Computed values

Crystal & Symmetry & System & Functional & Remark & Surface energy γ [J/m^2] \\
\hline
FeCoPtNi(1 0 0) surface & I-4m2 & 7.3 Å film & HSE & doubtful: it includes the strain energy of another functional's geometry & 1.89 \\
Mg$_{2}$CuAl(1 1 0) surface & P4mm & 8.5 Å film & HSE & doubtful: it includes the strain energy of another functional's geometry & 0.82 \\
BaInGa$_{2}$Ge(1 0 0) surface & C2 & 9.7 Å film & DFT-LDA & doubtful: it includes the strain energy of another functional's geometry & 0.62 \\
Pd$_{2}$Au$_{3}$Sn$_{2}$(0 1 0) surface & C2/m & 7.0 Å film & HSE12s & doubtful: it includes the strain energy of another functional's geometry & 0.95 \\
PdCu$_{5}$(1 0 0) surface & Cmmm & 7.3 Å film & HSE & doubtful: it includes the strain energy of another functional's geometry & 1.42 \\
Sc3Ir2In3 & P-62m & (10-10) surface, 19.2 Å film & r²SCAN & - & 1.60 \\
BaNi$_{3}$Ga$_{2}$(0 0 1) surface & P-1 & 13.9 Å film & vdW-DF & doubtful: it includes the strain energy of another functional's geometry & 0.76 \\
Y2Cu2Ga & Cmmm & (110) surface, 11.6 Å film & HSE & doubtful: it includes the strain energy of another functional's geometry & 1.28 \\
LiI & Fm-3m & (110) surface, 10.5 Å film & PET-MAD-S 1.6 (machine-learned potential) & - & 0.23 \\
RuB & P-6m2 & (11-20) surface, 5.7 Å film & optPBE-vdW & - & 3.09 \\
VPd$_{5}$(0 1 0) surface & Cmmm & 17.1 Å film & HSE & doubtful: it includes the strain energy of another functional's geometry & 1.25 \\
monoclinic lutetia(1 0 0) surface & C2/m & 4.5 Å film & r²SCAN+D3(BJ)-ATM & - & 1.62 \\
Sc2Ni3Si & P63/mmc & (10-10) surface, 4.3 Å film & GGA-PBEsol & - & 1.96 \\
eta-AuSn$_{4}$(0 1 0) surface & Ccce & 17.6 Å film & HSE & doubtful: it includes the strain energy of another functional's geometry & 0.44 \\
Co$_{3}$Ge$_{2}$(10-11) surface & R-3m & 4.2 Å film & LDA+SOC & doubtful: it includes the strain energy of another functional's geometry & 1.92 \\
Ti$_{5}$Ir$_{6}$Zn(0 0 1) surface & Immm & 6.2 Å film & GGA-PBEsol & - & 2.69 \\
Sc$_{3}$Si(0 1 0) surface & Pnma & 12.6 Å film & HSE & doubtful: it includes the strain energy of another functional's geometry & 1.52 \\
NiSn2 & Pnma & (010) surface, 8.0 Å film & MACE-MPA-0 (machine-learned potential) & - & 0.74 \\
Y$_{5}$AuCu$_{4}$(1 0 1) surface & P4/mmm & 10.2 Å film & N12 & doubtful: it includes the strain energy of another functional's geometry & 1.43 \\
Au5Zn4Ge & P4/mmm & (101) surface, 6.3 Å film & r²SCAN & - & 0.76 \\
Co$_{2}$V$_{2}$O$_{7}$ (cobalt pyrovanadate) & C2/m & (0 1 0) slab, 12.7 Å film & r²SCAN & - & 0.64 \\
CsGaP(1 0 0) surface & Immm & 7.7 Å film & HSE & doubtful: it includes the strain energy of another functional's geometry & 0.62 \\
Ta$_{2}$VW$_{3}$(1 1 0) surface & P4/mmm & 6.7 Å film & GGA-PBEsol & - & 3.21 \\
NaRaIrH$_{6}$(1 1 0) surface & F-43m & 5.6 Å film & HSE & - & 0.33 \\